Calculated properties

formula; case; theory; remark; log10 of the forward rate coefficient in s⁻¹ per surface site at 200 °C, for unit coverages of the reactants; log10 of the forward rate coefficient in s⁻¹ per surface site at 300 °C, for unit coverages of the reactants; log10 of the forward rate coefficient in s⁻¹ per surface site at 400 °C, for unit coverages of the reactants
the reaction Ru(EtCp)2* + O* → Ru(EtCp)* + cyclo[C(CH2CH3)(O)CHCHCHCH]* on Ru(0001) precovered with 5.0 O per nm²; 1.59 nm² cell; harmonic transition-state theory on r2SCAN+rVV10//rev-vdW-DF2; "the same calculation in rev-vdW-DF2 missed its lab check on clean surfaces' barriers; DFT didn't follow the whole path; may be too fast, as any rise to the separated fragments isn't counted"; -11.9; -7.7; -4.7